DFT results

Crystal, Case, Method, Remark, Thermodynamic threshold (T = 0 K) [eV]
dissociative attachment process e + CFBrI₂ → Br⁻ + CFI₂ in the gas phase, -, B2GP-PLYP-D3(BJ)//ωB97X-D3(BJ), not checked against measurements, -0.81
gas-phase dissociative electron attachment e⁻ + SiH2(NCMe) → SiH(NCMe) + H⁻, NCMe: acetonitrile, PBE0-D3(BJ)//ωB97X-D3(BJ), not checked against measurements, 2.35